Calculated properties

Formula & Case & Method & Remark & Transition-state energy (relative to the free gas and the empty glass) [eV] & Activation barrier (from the molecule's lowest state beside the bond) [eV] \\
\hline
Si$_{30}$B$_8$O$_{72}$ model of borosilicate glass with four B for every 15 Si & reaction Si-O + HCl → Si-Cl + H-O of one molecule with one Si-O bond, scissile bond 1.62 Å, one site picked for a low-lying TS, Si reaction center bound to 4 O, departing O bound to 1 B and 1 Si at 136° from the scissile bond & PBE0-D3(BJ) on r²SCAN+rVV10 geometries & barely checked against measurements; the glass is a bond-switching model; probably about 0.2 eV too low, to judge by coupled cluster on molecules & 0.78 & 1.07 \\